Calculated properties

At the HSE06 + SOC level, holes in Ca2LaAgSe4 (space group P2/m) shows a Seebeck coefficient at 900 K (doping 1e+18 per cm³) of 762 μV/K, a Seebeck coefficient at 900 K (doping 1e+19 per cm³) of 564 μV/K, a Seebeck coefficient at 900 K (doping 1e+20 per cm³) of 367 μV/K and a Seebeck coefficient at 900 K (doping 1e+21 per cm³) of 178 μV/K.
At the HSE06 + SOC level, electrons in Ba₃Y₂WO₉ (space group P3̄m1) shows a Seebeck coefficient at 900 K (doping 1e+18 per cm³) of -768 μV/K, a Seebeck coefficient at 900 K (doping 1e+19 per cm³) of -570 μV/K, a Seebeck coefficient at 900 K (doping 1e+20 per cm³) of -373 μV/K and a Seebeck coefficient at 900 K (doping 1e+21 per cm³) of -179 μV/K.
According to r²SCAN + SOC, holes in InAlTeO₆ (space group P3̄1c) (remark: The holes are so heavy that they may hop rather than move in bands, which the calculation assumes) has a Seebeck coefficient at 900 K (doping 1e+18 per cm³) of 930 μV/K, a Seebeck coefficient at 900 K (doping 1e+19 per cm³) of 731 μV/K, a Seebeck coefficient at 900 K (doping 1e+20 per cm³) of 533 μV/K and a Seebeck coefficient at 900 K (doping 1e+21 per cm³) of 334 μV/K.
According to r²SCAN + SOC, holes in SnSiSe4 (space group P-42c) (remark: The undoped crystal's own electrons and holes change the coefficient by 10 μV/K or more up to 10¹⁸ per cm³ at 600 K and up to 10¹⁹ at 900 K, and the second set's often at heavier doping and lower temperature too. Those values, of which some even have their sign reversed, hang on the gap, and on giving electrons and holes the same relaxation time. r2SCAN usually makes a gap too narrow. HSE06 gives these bands a gap of 1.21 eV) has a Seebeck coefficient at 900 K (doping 1e+18 per cm³) of -323 μV/K, a Seebeck coefficient at 900 K (doping 1e+19 per cm³) of 320 μV/K, a Seebeck coefficient at 900 K (doping 1e+20 per cm³) of 380 μV/K and a Seebeck coefficient at 900 K (doping 1e+21 per cm³) of 184 μV/K.
According to HSE06 + SOC, electrons in AgAlO₂ (space group Pna2₁) has a Seebeck coefficient at 900 K (doping 1e+18 per cm³) of -517 μV/K, a Seebeck coefficient at 900 K (doping 1e+19 per cm³) of -321 μV/K and a Seebeck coefficient at 900 K (doping 1e+20 per cm³) of -142 μV/K.
At the r²SCAN + SOC level, holes in Ca3AsP (space group P21/c) (remark: The undoped crystal's own electrons and holes change the coefficient by 10 μV/K or more up to 10¹⁸ per cm³ at 900 K, and the second set's often at heavier doping and lower temperature too. Those values hang on the gap, and on giving electrons and holes the same relaxation time. r2SCAN usually makes a gap too narrow. HSE06 gives these bands a gap of 1.48 eV) shows a Seebeck coefficient at 900 K (doping 1e+18 per cm³) of 711 μV/K, a Seebeck coefficient at 900 K (doping 1e+19 per cm³) of 530 μV/K, a Seebeck coefficient at 900 K (doping 1e+20 per cm³) of 334 μV/K and a Seebeck coefficient at 900 K (doping 1e+21 per cm³) of 157 μV/K.
According to r²SCAN + SOC, electrons in Cu₂HgSnTe₂Se₂ (space group C2) (remark: The undoped crystal's own electrons and holes change the coefficient by 10 μV/K or more up to 10¹⁹ per cm³ at 300 K, up to 10¹⁹ at 600 K and up to 10²⁰ at 900 K, and the second set's often at heavier doping and lower temperature too. Those values hang on the overlap, and on giving electrons and holes the same relaxation time. r2SCAN can close a real gap. HSE06 gives these bands a gap of 0.27 eV) has a Seebeck coefficient at 900 K (doping 1e+18 per cm³) of -62 μV/K, a Seebeck coefficient at 900 K (doping 1e+19 per cm³) of -71 μV/K and a Seebeck coefficient at 900 K (doping 1e+20 per cm³) of -108 μV/K.
At the r²SCAN + SOC level, electrons in PbZrO₃ (space group Pbam) shows a Seebeck coefficient at 900 K (doping 1e+18 per cm³) of -566 μV/K, a Seebeck coefficient at 900 K (doping 1e+19 per cm³) of -370 μV/K, a Seebeck coefficient at 900 K (doping 1e+20 per cm³) of -194 μV/K and a Seebeck coefficient at 900 K (doping 1e+21 per cm³) of -71 μV/K.
At the HSE06 + SOC level, electrons in Ga₂Se₅ (space group I4/m) shows a Seebeck coefficient at 900 K (doping 1e+18 per cm³) of -695 μV/K, a Seebeck coefficient at 900 K (doping 1e+19 per cm³) of -497 μV/K, a Seebeck coefficient at 900 K (doping 1e+20 per cm³) of -304 μV/K and a Seebeck coefficient at 900 K (doping 1e+21 per cm³) of -132 μV/K.
At the r²SCAN + SOC level, holes in CoSbP (space group P2₁/c) (remark: The undoped crystal's own electrons and holes change the coefficient by 10 μV/K or more up to 10¹⁸ per cm³ at 300 K, up to 10¹⁹ at 600 K and up to 10²⁰ at 900 K, and the second set's often at heavier doping and lower temperature too. Those values hang on the gap, and on giving electrons and holes the same relaxation time. r2SCAN usually makes a gap too narrow. HSE06 gives these bands a gap of 0.28 eV) shows a Seebeck coefficient at 900 K (doping 1e+18 per cm³) of 62 μV/K, a Seebeck coefficient at 900 K (doping 1e+19 per cm³) of 81 μV/K, a Seebeck coefficient at 900 K (doping 1e+20 per cm³) of 175 μV/K and a Seebeck coefficient at 900 K (doping 1e+21 per cm³) of 117 μV/K.
According to HSE06 + SOC, holes in Sr₃Sc(BO₃)₃ (space group R3̄) (remark: The holes are so heavy that they may hop rather than move in bands, which the calculation assumes) has a Seebeck coefficient at 900 K (doping 1e+18 per cm³) of 837 μV/K, a Seebeck coefficient at 900 K (doping 1e+19 per cm³) of 639 μV/K, a Seebeck coefficient at 900 K (doping 1e+20 per cm³) of 440 μV/K and a Seebeck coefficient at 900 K (doping 1e+21 per cm³) of 240 μV/K.
At the r²SCAN + SOC level, holes in SnGeO₃ (space group R3̄) shows a Seebeck coefficient at 900 K (doping 1e+18 per cm³) of 560 μV/K, a Seebeck coefficient at 900 K (doping 1e+19 per cm³) of 364 μV/K, a Seebeck coefficient at 900 K (doping 1e+20 per cm³) of 180 μV/K and a Seebeck coefficient at 900 K (doping 1e+21 per cm³) of 72 μV/K.
At the r²SCAN + SOC level, holes in In2MoO6 (space group P42/mnm) (remark: The undoped crystal's own electrons and holes change the coefficient by 10 μV/K or more up to 10¹⁸ per cm³ at 900 K, and the second set's often at heavier doping and lower temperature too. Those values hang on the gap, and on giving electrons and holes the same relaxation time. r2SCAN usually makes a gap too narrow. HSE06 gives these bands a gap of 2.32 eV) shows a Seebeck coefficient at 900 K (doping 1e+18 per cm³) of 736 μV/K, a Seebeck coefficient at 900 K (doping 1e+19 per cm³) of 550 μV/K, a Seebeck coefficient at 900 K (doping 1e+20 per cm³) of 355 μV/K and a Seebeck coefficient at 900 K (doping 1e+21 per cm³) of 177 μV/K.
At the r²SCAN + SOC level, electrons in Sn₃F₈ (space group P2₁/c) shows a Seebeck coefficient at 900 K (doping 1e+18 per cm³) of -711 μV/K, a Seebeck coefficient at 900 K (doping 1e+19 per cm³) of -513 μV/K, a Seebeck coefficient at 900 K (doping 1e+20 per cm³) of -317 μV/K and a Seebeck coefficient at 900 K (doping 1e+21 per cm³) of -130 μV/K.
At the r²SCAN + SOC level, electrons in Sr₆Si₂NF (space group Fm3̄m) (remark: The undoped crystal's own electrons and holes change the coefficient by 10 μV/K or more up to 10¹⁹ per cm³ at 600 K and up to 10¹⁹ at 900 K, and the second set's often at heavier doping and lower temperature too. Those values, of which some even have their sign reversed, hang on the gap, and on giving electrons and holes the same relaxation time. r2SCAN usually makes a gap too narrow. HSE06 gives these bands a gap of 0.38 eV) shows a Seebeck coefficient at 900 K (doping 1e+18 per cm³) of 45 μV/K, a Seebeck coefficient at 900 K (doping 1e+19 per cm³) of -62 μV/K and a Seebeck coefficient at 900 K (doping 1e+20 per cm³) of -144 μV/K.
At the r²SCAN + SOC level, holes in GeSi3 (space group P-4m2) (remark: The undoped crystal's own electrons and holes change the coefficient by 10 μV/K or more up to 10¹⁸ per cm³ at 600 K and up to 10¹⁹ at 900 K, and the second set's often at heavier doping and lower temperature too. Those values hang on the gap, and on giving electrons and holes the same relaxation time. r2SCAN usually makes a gap too narrow. HSE06 gives these bands a gap of 0.89 eV) shows a Seebeck coefficient at 900 K (doping 1e+18 per cm³) of 168 μV/K, a Seebeck coefficient at 900 K (doping 1e+19 per cm³) of 398 μV/K, a Seebeck coefficient at 900 K (doping 1e+20 per cm³) of 251 μV/K and a Seebeck coefficient at 900 K (doping 1e+21 per cm³) of 92 μV/K.
At the r²SCAN + SOC level, holes in Ba(BrO₃)₂·H₂O (space group C2/c) (remark: The holes are so heavy that they may hop rather than move in bands, which the calculation assumes) shows a Seebeck coefficient at 900 K (doping 1e+18 per cm³) of 827 μV/K, a Seebeck coefficient at 900 K (doping 1e+19 per cm³) of 629 μV/K, a Seebeck coefficient at 900 K (doping 1e+20 per cm³) of 430 μV/K and a Seebeck coefficient at 900 K (doping 1e+21 per cm³) of 230 μV/K.
At the r²SCAN + SOC level, holes in Ba3Ag2Te4 (space group C2/m) shows a Seebeck coefficient at 900 K (doping 1e+18 per cm³) of 659 μV/K, a Seebeck coefficient at 900 K (doping 1e+19 per cm³) of 462 μV/K, a Seebeck coefficient at 900 K (doping 1e+20 per cm³) of 271 μV/K and a Seebeck coefficient at 900 K (doping 1e+21 per cm³) of 104 μV/K.
At the HSE06 + SOC level, holes in KScO2 (space group R-3m) shows a Seebeck coefficient at 900 K (doping 1e+18 per cm³) of 852 μV/K, a Seebeck coefficient at 900 K (doping 1e+19 per cm³) of 654 μV/K, a Seebeck coefficient at 900 K (doping 1e+20 per cm³) of 456 μV/K and a Seebeck coefficient at 900 K (doping 1e+21 per cm³) of 265 μV/K.
At the r²SCAN + SOC level, holes in YNiSb (space group F-43m) (remark: The undoped crystal's own electrons and holes change the coefficient by 10 μV/K or more up to 10¹⁹ per cm³ at 600 K and up to 10²⁰ at 900 K, and the second set's often at heavier doping and lower temperature too. Those values hang on the gap, and on giving electrons and holes the same relaxation time. HSE06 gives these bands a gap of 0.39 eV) shows a Seebeck coefficient at 900 K (doping 1e+18 per cm³) of 28 μV/K, a Seebeck coefficient at 900 K (doping 1e+19 per cm³) of 93 μV/K, a Seebeck coefficient at 900 K (doping 1e+20 per cm³) of 219 μV/K and a Seebeck coefficient at 900 K (doping 1e+21 per cm³) of 97 μV/K.
According to r²SCAN + SOC, holes in K₄GeO₄ (space group P1̄) (remark: The holes are so heavy that they may hop rather than move in bands, which the calculation assumes) has a Seebeck coefficient at 900 K (doping 1e+18 per cm³) of 849 μV/K, a Seebeck coefficient at 900 K (doping 1e+19 per cm³) of 651 μV/K, a Seebeck coefficient at 900 K (doping 1e+20 per cm³) of 452 μV/K and a Seebeck coefficient at 900 K (doping 1e+21 per cm³) of 254 μV/K.
According to HSE06 + SOC, electrons in Nb(S₂)(P₂S₆) (space group Cmce) has a Seebeck coefficient at 900 K (doping 1e+18 per cm³) of -727 μV/K, a Seebeck coefficient at 900 K (doping 1e+19 per cm³) of -529 μV/K, a Seebeck coefficient at 900 K (doping 1e+20 per cm³) of -331 μV/K and a Seebeck coefficient at 900 K (doping 1e+21 per cm³) of -139 μV/K.
At the HSE06 + SOC level, holes in BaLaAgTeS2 (space group Cmcm) shows a Seebeck coefficient at 900 K (doping 1e+18 per cm³) of 638 μV/K, a Seebeck coefficient at 900 K (doping 1e+19 per cm³) of 440 μV/K, a Seebeck coefficient at 900 K (doping 1e+20 per cm³) of 243 μV/K and a Seebeck coefficient at 900 K (doping 1e+21 per cm³) of 75 μV/K.
According to HSE06 + SOC, electrons in ZnScRhO4 (space group Imma) has a Seebeck coefficient at 900 K (doping 1e+18 per cm³) of -590 μV/K, a Seebeck coefficient at 900 K (doping 1e+19 per cm³) of -394 μV/K, a Seebeck coefficient at 900 K (doping 1e+20 per cm³) of -214 μV/K and a Seebeck coefficient at 900 K (doping 1e+21 per cm³) of -120 μV/K.
At the HSE06 + SOC level, electrons in Rb₂ScSi₄O₁₀F (space group I4/m) shows a Seebeck coefficient at 900 K (doping 1e+18 per cm³) of -574 μV/K, a Seebeck coefficient at 900 K (doping 1e+19 per cm³) of -377 μV/K and a Seebeck coefficient at 900 K (doping 1e+20 per cm³) of -194 μV/K.
At the HSE06 + SOC level, holes in GaAl3O6 (space group R-3) shows a Seebeck coefficient at 900 K (doping 1e+18 per cm³) of 866 μV/K, a Seebeck coefficient at 900 K (doping 1e+19 per cm³) of 668 μV/K, a Seebeck coefficient at 900 K (doping 1e+20 per cm³) of 469 μV/K and a Seebeck coefficient at 900 K (doping 1e+21 per cm³) of 271 μV/K.
According to r²SCAN + SOC, electrons in AlVO₄ (space group P6₃mc) has a Seebeck coefficient at 900 K (doping 1e+18 per cm³) of -828 μV/K, a Seebeck coefficient at 900 K (doping 1e+19 per cm³) of -629 μV/K, a Seebeck coefficient at 900 K (doping 1e+20 per cm³) of -431 μV/K and a Seebeck coefficient at 900 K (doping 1e+21 per cm³) of -233 μV/K.
At the HSE06 + SOC level, holes in CdI2-type SiS₂ (space group P3̄m1) shows a Seebeck coefficient at 900 K (doping 1e+18 per cm³) of 787 μV/K, a Seebeck coefficient at 900 K (doping 1e+19 per cm³) of 589 μV/K, a Seebeck coefficient at 900 K (doping 1e+20 per cm³) of 391 μV/K and a Seebeck coefficient at 900 K (doping 1e+21 per cm³) of 196 μV/K.
According to r²SCAN + SOC, holes in Cs2PtH6 (space group Fm-3m) has a Seebeck coefficient at 900 K (doping 1e+18 per cm³) of 817 μV/K, a Seebeck coefficient at 900 K (doping 1e+19 per cm³) of 618 μV/K, a Seebeck coefficient at 900 K (doping 1e+20 per cm³) of 420 μV/K and a Seebeck coefficient at 900 K (doping 1e+21 per cm³) of 221 μV/K.
According to r²SCAN + SOC, electrons in YSbS₃ (space group P2₁/m) (remark: The undoped crystal's own electrons and holes change the coefficient by 10 μV/K or more up to 10¹⁸ per cm³ at 900 K, and the second set's often at heavier doping and lower temperature too. Those values hang on the gap, and on giving electrons and holes the same relaxation time. r2SCAN usually makes a gap too narrow. HSE06 gives these bands a gap of 1.36 eV) has a Seebeck coefficient at 900 K (doping 1e+18 per cm³) of -530 μV/K, a Seebeck coefficient at 900 K (doping 1e+19 per cm³) of -476 μV/K, a Seebeck coefficient at 900 K (doping 1e+20 per cm³) of -279 μV/K and a Seebeck coefficient at 900 K (doping 1e+21 per cm³) of -78 μV/K.
According to r²SCAN + SOC, electrons in YbHgSn (space group P6₃mc) (remark: The undoped crystal's own electrons and holes change the coefficient by 10 μV/K or more up to 10²¹ per cm³ at 300 K, up to 10²¹ at 600 K and up to 10²¹ at 900 K, and the second set's often at heavier doping and lower temperature too. Those values hang on the overlap, and on giving electrons and holes the same relaxation time. r2SCAN can close a real gap) has a Seebeck coefficient at 900 K (doping 1e+18 per cm³) of -75 μV/K, a Seebeck coefficient at 900 K (doping 1e+19 per cm³) of -75 μV/K, a Seebeck coefficient at 900 K (doping 1e+20 per cm³) of -75 μV/K and a Seebeck coefficient at 900 K (doping 1e+21 per cm³) of -68 μV/K.
According to HSE06 + SOC, holes in Ca₄MgAl₂Si₃O₁₄ (space group P1) (remark: The holes are so heavy that they may hop rather than move in bands, which the calculation assumes) has a Seebeck coefficient at 900 K (doping 1e+18 per cm³) of 761 μV/K, a Seebeck coefficient at 900 K (doping 1e+19 per cm³) of 563 μV/K, a Seebeck coefficient at 900 K (doping 1e+20 per cm³) of 364 μV/K and a Seebeck coefficient at 900 K (doping 1e+21 per cm³) of 160 μV/K.